DFT results

[r²SCAN] (N₂)_i in a-GaZnO (Ga:Zn = 1:1), mean of void-adjacent sites (remark: a learned potential made the glass; not checked against measurements; a lower hop is often missed; one hop doesn't show how mobile it is): minimum energy barrier for one N₂ hop to another site at charge 0 = 1.49 eV
[r²SCAN-D4//ωB97X-D3(BJ)] gas-phase dissociative electron attachment e⁻ + PMe2(NiPr2) → PMe(NiPr2)⁻ + CH3 (remark: not checked against measurements): E_th (thermochemical, 0 K) = 2.19 eV